First-principles data

Within DFT (r2SCAN), AgIO2Sr2 in #166 is found to have a K_0 of 50 GPa.

Measurements on CuInTe2 (I-42d) find a Young's modulus of 64 GPa (chalcopyrite, ultrasound). CuInTe2 in I-42d was studied in optB88-vdW, where its Hill-averaged shear modulus G_H equals 17.53 GPa, its E_VRH equals 46.33 GPa, its elastic modulus C11 equals 58.38 GPa, its elastic modulus C12 equals 36.42 GPa, its elastic modulus C13 equals 35.57 GPa and its elastic modulus C33 equals 57.45 GPa.

Within WC, BaAg2SiSe2Te2 in Fmm2 is found to have a calculated lowest direct band-gap energy E_dir of 0.664 eV.

Within DFT (LDA), CuIn4Ir3La2 in #115 (remark: doubtful: it includes the strain energy of another functional's geometry) is found to have a formation energy per atom of -0.33 eV per atom.

BaBi2SrZn in #36 was studied in hybrid DFT (HSE06), where its calculated band gap equals 0.42 eV.

CrN4TiV2 in #74 (Imma order with 62% unlike pairs) was studied in DFT (PBEsol) (remark: doubtful), where its formation energy per atom equals -1.24 eV per atom.

Cu5Ir2 in #166 was studied in PET-OMat-S (machine-learned potential) (remark: without LO-TO splitting), where its highest phonon wavenumber at q = 0 (without LO–TO splitting) equals 246 1/cm.

Within PBEsol+DMFT, SrTiH4 in R-3m (at 4 GPa) is found to have a largest long-lived d-shell local moment in the paramagnetic state of 0.510 Bohr magnetons, a largest instantaneous d-shell magnetic moment of 1.754 Bohr magnetons and a ratio of the quasiparticle effective mass to the band mass of 1.570.